Calculations on a (11-20) slab of K2SiH6 (P-3m1) (5.3 Å thick film) with DFT-HSE06 yield an IP of 4.05 eV.
With DFT-PBEsol, we obtain for a (11-20) slab of ULiO3 (R3c) (10.8 Å thick film) an IP of 3.53 eV.
Calculations on a (010) slab of Ag2K2GeSe4 (Fddd) (10.2 Å thick film) with DFT-r2SCAN yield an IP of 5.30 eV.
Calculations on a (010) film of ordered Mg0.5Hg0.5S (roughly 9 angstroms thick, using the ordered phase's crystallographic axes, outermost mercury atoms replaced by zinc) with DFT-PBEsol yield an IP of 6.07 eV.
With mTASK, we obtain for a (100) slab of tetragonal TaAgO3 (5.5 Å thick film) an IP of 5.58 eV.
Calculations on a (100) slab of IrCs2Cl4Br2 (I4/mmm) (14.8 Å thick film) with HSE12 (remark: doubtful: this k-mesh is coarse for a metal) yield an IP of 7.40 eV.
With DFT-HSE06, we obtain for a (11-20) slab of Al3GaAsSb3 (P3m1) (8.5 Å thick film) an IP of 5.46 eV.
Calculations on a sheet of NbOBr2 (C2) (2L) with HISS yield an IP of 6.74 eV.
With HISS+SOC, we obtain for the (11-20) surface of HgGa4P4Se (R3m) (3.9 Å film) an IP of 6.40 eV.
With DFT-HSE06, we obtain for a (010) slab of TaNb2VO8 (Imm2) (3.4 Å thick film) (remark: not the ground state) an IP of 6.21 eV.
Calculations on the (010) surface of CsMgTlTe2 (C2/m) (9.4 Å film) with HSEsol yield an IP of 4.71 eV.
With mTASK, we obtain for a (100) slab of GaIn4As2Sb3 (Imm2) (8.9 Å thick film) an IP of 4.68 eV.
Calculations on a (11-20) slab of CuMgP (P6_3mc) (5.9 Å thick film) with DFT (LDA) (remark: doubtful: the cells may differ in a second way, such as a distortion that only some of them made, so their differences needn't come from the stated change) yield an IP of 5.08 eV.
With LDA+U, we obtain for a sheet of NpSeO5 an IP of 7.44 eV.
With DFT-PBEsol, we obtain for a (11-20) slab of Al3InN2As2 (P3m1) (7.3 Å thick film) an IP of 5.01 eV.
Calculations on a (010) slab of Ga2Ge2O7 (C2/m) (4.3 Å thick film) with DFT-HSE06 yield an IP of 7.67 eV.
Calculations on a (010) slab of Ag2GeS3 (P2_1/c) (9.7 Å thick film) with DFT-r2SCAN yield an IP of 6.00 eV.
Calculations on a (11-20) slab of Zn2CdS2Se (R3m) (9.8 Å thick film) with DFT (LDA) yield an IP of 5.94 eV.
With DFT-r2SCAN, we obtain for a (001) slab of TlI3 (Pnma) (4.8 Å thick film) an IP of 6.33 eV.
Calculations on a (11-20) slab of SnCa2Te3 (P-3m1) (4.5 Å thick film) with DFT-r2SCAN yield an IP of 5.04 eV.
With MS2, we obtain for the (110) surface of TiRhAs (F-43m) (4.1 Å film) an IP of 4.22 eV.
With r2SCAN+D4+SOC, we obtain for a sheet of AlAsSiS (P3m1) (3L) (remark: doubtful) an IP of 5.92 eV.
Calculations on a sheet of Ga3TeSeS (Cm) (2L) with rVV10 (remark: doubtful) yield an IP of 5.11 eV.
With N12, we obtain for a (100) slab of ZnHgMg2Se4 (I-42m) (8.9 Å thick film) an IP of 5.32 eV.